Ta in place of one Ti atom 2.2 Å below the Ti(0001) surface
functional: rev-vdW-DF2
remark: this method missed its lab check on pure metals; magnetic, but relaxed without spin
formation energy of substitutional Ta on the Ti site (referenced to the elemental solids): 0.30 eV

SF6 adsorbed on Si(100)-(2×1), with one NH2 and one H on each dimer, and every NH2 on the same side of the row, coverage 0.85 per nm², reacted: split into SF4 (unbound) and 2 × F (on Si), 2 S-F bonds opened
functional: ωB97M-V//r2SCAN+rVV10
remark: not checked against measurements; other products may be lower
ΔE_ads, reactive, from the gas phase (exothermic < 0): -4.16 eV

the gas-phase reaction InCl2(OEt) → InCl2(OH) + C2H4
functional: CCSD(T)//PBE0-D3(BJ)
remark: not checked against measurements
ΔH_298K for the reaction: 50.2 kJ/mol

first transition state in the aqueous cleavage of the Si-O bond of Si(OH)F2-OSiH3 (a cluster model of SiO2) by water (helped by NH4⁺), 3 further explicit waters, etchant at 1 mol/L, associative path; at this point: Si-O forms
functional: ωB97M-V/SMD//B3LYP-D4
WBI of the Si–O bond to the leaving group: 0.73
IAO charge on the central Si atom: 2.00 e
intrinsic atomic orbital (IAO) charge of the departing oxygen: -1.02 e
Wiberg bond order (WBO) of the forming silicon–oxygen bond: 0.25

the gas-phase ion-pair formation e⁻ + GeF(NH2)2 → GeF(NH2)⁺ + NH2⁻ + e⁻
functional: B2GP-PLYP-D3(BJ)//ωB97X-D3(BJ)
remark: not checked against measurements
minimum energy thermochemically required for the reaction at 0 K: 10.35 eV

SiHCl2 on Si-terminated tetragonal MoSi2(112) in the presence of preadsorbed oxygen (12.1 × 10¹⁴ atoms/cm²), supercell area of 1.24 nm²
functional: RPBE//rev-vdW-DF2
remark: the same calculation in rev-vdW-DF2 missed its lab check on clean surfaces; the surface itself rearranges; an adsorbed state may be short-lived; the layer has a lower arrangement that the search missed; may include a further rebuilding of the surface
change in adsorbate binding energy from the clean surface (positive = weakened, negative = strengthened): 1.08 eV

Lu-doped tetragonal (P42/nmc) HfO2 with Lu on 6.25% of cation sites and compensating vacancies on 1.56% of O sites, zero pressure, one Hf30Lu2O63 SQS
functional: r2SCAN+rVV10
remark: not checked against measurements
min(a_pc, b_pc, c_pc): 5.059 Å
second-longest pseudocubic lattice parameter: 5.065 Å
longest cell edge in the pseudocubic setting: 5.149 Å

a 4-atom Ru cluster on bare α-Al2O3(0001), lowest flat-lying form
functional: r2SCAN+rVV10
remark: the flat form isn't level
shortest intracluster Ru–Ru distance: 2.29 Å
shortest adsorbate–O(surface) distance: 2.23 Å
Q_Bader of the cluster: -0.11 e
net Hirshfeld spin moment of the cluster: 7.8 μ_B
adhesion energy of the cluster to the support, without cluster relaxation energy (positive = attractive): 5.87 eV

Si–O bond cleavage in SiH3–OSiH3 (HSQ cluster model) by OH⁻ in aqueous solution, 3 additional explicit water molecules, 1 M etchant, associative mechanism
functional: ωB97M-V/SMD//B3LYP-D4
remark: this method missed its lab check; in ωB97M-V/SMD it lies below a neighboring minimum, so is no barrier from that side
ΔG‡(TS1) vs. separated reactants (Si–O formation + H transfer, 25 °C): 32.0 kJ/mol

tetragonal barium titanate, Mo substitutional on Ba
functional: DD-RSH-CAM
remark: the perfect host is probably unstable at 0 K
zero-phonon energy for electron capture at a centre of charge +4: 2.24 eV
structural relaxation energy after a defect of charge +4 captures an electron: 1.23 eV
mean phonon energy ħω for electron capture at q = +4: 85 meV
S (Huang–Rhys, lower bound) for e⁻ capture at q = +4: 14.5
classical barrier for electron capture by multiphonon emission at a center of charge +4: 0.21 eV
luminescence band maximum for radiative capture of an electron by the defect with charge +4: 1.01 eV

a Si dangling bond (backed by three Si) near the interface of HfO2 on Si(001), 0.7 Å into the Si from interface 2, the lower (001) face of Si against HfO2, total charge 0, reaction: Si• + H2O → Si-OH + H
functional: RPBE
remark: one path at one site in one model; the released atom ends up bonded, not free; an end point may not be fully relaxed; more than one step, with one saddle converged; not checked against measurements
transition-state energy relative to the isolated neutral dangling bond and gas-phase H2O: 0.13 eV

Cu (copper) (Fm-3m), free-standing 5.01 nm thick (100) film, decomposed using atomic-sphere projections, conduction along [011] at 300 K, film of 28 atomic planes
functional: r²SCAN
G_surf/G_total (ballistic, surface states having over 75% of their weight within 5 Å of the surface): 2 %

electron-impact dissociative attachment of RuCl2(OH) gas forming RuCl(OH) and Cl⁻
functional: B2GP-PLYP-D3(BJ)//ωB97X-D3(BJ)
remark: not checked against measurements; a ground state's spin is unsure
minimum energy thermochemically required for the reaction at 0 K: -0.90 eV

amorphous Ga-Zn-O with Ga:Zn = 1:1, O atom (neighbours Ga at 1.85 Å (which has 4 O), Ga at 1.87 Å (4 O), Zn at 2.00 Å (3 O), Zn at 2.43 Å (4 O); 3.48 Å from the defect) at an O vacancy (charge 0; the missing O was bonded to 2 Ga and 1 Zn; nearest metals Ga at 1.4 Å, Zn at 1.8 Å, Ga at 2.1 Å, Ga at 3.3 Å and Zn at 3.3 Å)
functional: HSE06 ΔSCF on r2SCAN geometries
remark: not checked against measurements; a learned potential made the glass
ΔE_B(O 1s) with respect to the pristine-film O average: 0.24 eV

O-site vacancy in 1:3 In:Zn amorphous oxide (cation atomic ratio), E_F = E_CBM, μ = ½E(O2)
functional: DD-PBE0
remark: a learned potential made the glass; not checked against measurements
standard deviation over samples of the lowest formation energy among all sites, charge +2: 0.35 eV
standard deviation over samples of the lowest formation energy among all sites, charge 0: 0.31 eV

an isolated pair of neutral Ti and Br atoms, lowest electronic state found, classical scattering by the repulsive part of the potential, by centre-of-mass energy
functional: scalar-relativistic CCSD(T)
remark: not checked against measurements
momentum transfer cross-section σ_mt at a collision energy of 100 eV: 4.06 Å²
momentum transfer cross-section σ_mt at a collision energy of 300 eV: 2.44 Å²
momentum transfer cross-section σ_mt at a collision energy of 1000 eV: 1.21 Å²

gaseous Al(MeCp), name: (methylcyclopentadienyl)aluminium
functional: binary-encounter-Bethe (BEB) theory on Hartree-Fock orbitals with an ωB97M-V threshold
remark: not checked against measurements
peak electron-impact total ionization cross section (TICS): 16.8 Å²
electron kinetic energy at the ionisation cross-section peak (E_peak): 66 eV

Ir cluster with 5 atoms on Ag(111), lowest-energy 3D or upright configuration
functional: r2SCAN+rVV10
shortest intracluster Ir–Ir distance: 2.41 Å
shortest adsorbate–Ag(surface) distance: 2.69 Å
Q_Bader of the cluster: -0.37 e
net Hirshfeld spin moment of the cluster: 4.7 μ_B
adhesion energy of the cluster to the support, without cluster relaxation energy (positive = attractive): 8.02 eV

reaction chain-C6* → CCCCC* + C* on Al/Rh-terminated RhAl(110), chain-C6: a chain of bare carbon atoms
functional: r2SCAN+rVV10//rev-vdW-DF2
remark: the same calculation in rev-vdW-DF2 missed its lab check
energy barrier for the surface reaction from the adsorbed initial state: 2.63 eV

amorphous Si3N4 with 4.3 NH2 and 4.3 NH per nm², reaction [C4H11N]* + MoO2Cl2 → [C4H11N]·MoO2Cl2 at a full inhibitor layer of butylamine (bound by BuNH2 → C4H11N*; 1.7 per nm²), 1.16 nm² cell
functional: r2SCAN+rVV10
remark: an unconfirmed saddle; one patch of a glass that a learned potential made; the slab has a lower form
q_Bader of the reacting Si atom at the transition state: 3.18 e
q_Bader of the reacting N atom at the transition state: -1.24 e
q_Bader of the reacting Mo atom at the transition state: 2.50 e

rock-salt MgO with 2 Be for Mg in 16 formula units, one quasi-random cell, (111) film clamped to the lattice of TiN, space group P1
functional: HSE06 on r2SCAN+rVV10 geometries
remark: not checked against measurements
theoretical bandgap: 6.20 eV

amorphous In-Zn-O with In:Zn = 1:1, Zn atom (bonded to 4 O; 3.11 Å from the defect) at interstitial H (charge -1; as H on metal; nearest metals Zn at 1.7 Å, Zn at 1.8 Å, In at 2.8 Å, Zn at 2.9 Å and Zn at 3.1 Å)
functional: r²SCAN
remark: not checked against measurements; a learned potential made the glass; usually not the lowest form at this charge; without the cell's charged background, about 0.2 eV higher per unit of positive charge; with the core hole its sign may differ
initial-state Zn 1s binding energy relative to the average for zinc in the defect-free film: 0.14 eV
defect-induced initial-state shift in the Zn 1s binding energy of the same atom: -0.13 eV

gas-phase reaction GeCl4 + H2S → GeCl3(SH) + HCl
functional: ωB97M-V//PBE0-D3(BJ)
remark: not checked against measurements
ΔH_298K for the reaction: 14.8 kJ/mol
reaction Gibbs free energy at 298 K and 1 bar: 10 kJ/mol
reaction Gibbs free energy at 500 K and 1 bar: 7 kJ/mol
reaction Gibbs free energy at 700 K and 1 bar: 4 kJ/mol

gas-phase dissociative electron attachment e⁻ + BH2(NHMe) → BH(NHMe) + H⁻
functional: ωB97M-V//ωB97X-D3(BJ)
remark: not checked against measurements
minimum energy thermochemically required for the reaction at 0 K: 3.81 eV

oxygen vacancy with 2 incorporated hydrogen atoms near the interface of amorphous Al2O3 on amorphous InGaZnO4, 1.4 Å into the a-Al2O3 from interface 2
functional: HISS
remark: one site in one model; not checked against measurements
binding energy of 2 H relative to free atoms (positive = bound), in charge state 0 before and after: 5.06 eV

gaseous ZnCl(acac), name: (acetylacetonato)chlorozinc
functional: PBE0-D3(BJ)//ωB97X-D3(BJ)
remark: not checked against measurements
first vertical ionization energy: 9.12 eV
adiabatic ionization energy (AIE): 8.72 eV
vertical electron affinity (VEA): 0.31 eV
adiabatic EA: 0.65 eV
anion vertical detachment energy: 0.97 eV

amorphous phase of In-Ga-Zn-O with 1:1:4 cation stoichiometry, O atom (bonded to 3 In and 1 Zn; 3.06 Å from the defect) at an O vacancy (charge +2; the missing O was bonded to 2 In and 2 Zn; nearest metals Zn at 2.4 Å, In at 2.4 Å, In at 2.4 Å, Zn at 2.9 Å and Zn at 3.4 Å)
functional: r²SCAN
remark: such values missed their lab check; a learned potential made the glass
¹⁷O QCC (C_Q): -3.01 MHz
EFG asymmetry parameter η: 0.80

isolated system of one neutral boron atom and one neutral platinum atom, lowest electronic state found, interaction energy divided by the bare nuclear Coulomb repulsion
functional: scalar-relativistic r2SCAN
remark: not checked against measurements; lacks spin-orbit coupling, which matters here
φ(r = 0.8 Å): 0.0166
φ(r = 0.9 Å): 0.0106
φ(r = 1 Å): 0.00648
φ(r = 1.1 Å): 0.00369
φ(r = 1.2 Å): 0.00176
φ(r = 1.3 Å): 0.000404

4H-SiC (P63mc), Co on Si's site, 4H polytype, charge -1, spin 2, on the hexagonal site of Si, about Cs symmetry, nucleus: Si with 4 C at 1.85 to 1.90 Å, 3.07 Å from the atom with the most spin, mean of 3 alike
functional: HSE06
remark: the ground state is unsure; the isotropic part lacks core polarization
²⁹Si isotropic hf coupling (A_xx + A_yy + A_zz)/3: -4.83 MHz
anisotropic HF interaction constant b for ²⁹Si (defined by A∥ = a + 2b): -0.72 MHz

tetragonal (P42/nmc) Hf0.5Zr0.5O2 with Sc on 12.5% of the cation sites and compensating vacancies on 3.12% of the O sites, clamped to the polar phase's (111) plane at +2% biaxial strain, in its own lowest orientation, one quasi-random Hf14Zr14Sc4O62 cell
functional: GGA-PBEsol
remark: not checked against measurements; the tetragonal cell is distorted, and is tetragonal only on average
min(a_pc, b_pc, c_pc): 5.091 Å
second-longest pseudocubic lattice parameter: 5.107 Å
longest cell edge in the pseudocubic setting: 5.163 Å

COH(ads) on PtSi(011) (b < a < c setting) with outermost Si layer
functional: optB88-vdW//rev-vdW-DF2
remark: the same calculation in rev-vdW-DF2 missed its lab check; the surface itself rearranges
formation energy w.r.t. CH4(g) + H2O(g) + H2(g): 2.52 eV

ZrSi2 (zirconium disilicide) (Cmcm), interstitial B
functional: r2SCAN + defect scattering theory
remark: not checked against measurements
direction-averaged residual resistivity per atomic percent in the dilute limit: 35.4 μΩ cm per at.%
specific residual resistivity along the a axis (dilute limit): 25.6 μΩ cm per at.%
b-axis residual resistivity per atomic percent in the dilute limit: 58.0 μΩ cm per at.%
Δρ_0,c per at.% in the dilute limit: 22.6 μΩ cm per at.%